With HSE, we obtain for an Ag₅F₄Br(100) slab (I4/m) (3.9 Å thin film) a surface energy γ of 0.26 J/m2. Calculations on a Ga_Ca (q = 0) center in Ca₂PtZn₃Ga₄ (P4̄m2) (30-atom supercell, referenced to the pure elements) with GGA-PBEsol yield an E_form of 2.44 eV. With r²SCAN+SOC, we obtain for an Al_Mg center in MgTiTa (P4/nmm) (25% Al doping) a density of states within about 0.4 eV of the Fermi energy of 0.893 states/eV per atom. With LDA, we obtain for a Vac_Pd (q = 0) center in ZrPdTe₄ (P3̄m1) (24-atom simulation cell) a density of states within about 0.4 eV of the Fermi energy of 0.572 states/eV per atom. Calculations on a two-dimensional crystal of HfSeTe (Pm) (1 layer thick) with SevenNet-l3i5 (machine-learned potential) (remark: doubtful: it includes the strain energy of another functional's geometry) yield a formation energy per atom of -1.08 eV per atom. Calculations on a Ce_Ti center in 1T-titanium disulfide (1/9 substitution) with r²SCAN+D3(BJ) yield a substitution energy E_sub of -0.26 eV. Calculations on an Ag_Fe center (site 2 of 2) in orthorhombic iron disilicide (1/8 substitution) with LDA (remark: doubtful: it includes the strain energy of another functional's geometry) yield a substitution energy E_sub of 4.32 eV. With GGA-PBEsol, we obtain for a Vac_Zn (q = 0) center in UNi₄Zn (F4̄3m) (24-atom supercell, referenced to the pure elements) an E_form of 1.57 eV. With MACE-MPA-0 (machine-learned potential), we obtain for a CsCl-type uranium arsenide(110) slab (14.6 Å thin film) a surface energy γ of 0.92 J/m2. Calculations on the (001) surface of BaSr2Pd (Cmcm) (15.5 Å film) with GGA-PBEsol yield a WF of 2.50 eV. With GGA-PBEsol, we obtain for PdPb₄ (Ccce) a mean atomic volume of 26.7 Å³ per atom. With N12, we obtain for Zr3MnAl3Si2 (P-62m) a density of states within about 0.2 eV of the Fermi energy of 0.474 states/eV per atom. With r²SCAN, we obtain for a (110) film of Hf2RhZn (about 9 Å thick) a WF of 4.28 eV. Calculations on a neutral V-on-Ge antisite in Ti2VSi2Ge (Cmmm) (36-atom cell) with r²SCAN+D3(BJ)-ATM+SOC yield a density of states within about 0.4 eV of the Fermi energy of 0.681 states/eV per atom. Calculations on a Sc₂AuAl₃(101̄0) slab (P6₃/mmc) (4.6 Å thin film) with HSE yield a calculated band gap E_g of 0.00 eV. With GGA-PBEsol, we obtain for Mg₇ScRh₂Ag₆ (I4mm) a calculated band gap E_g of 0.00 eV.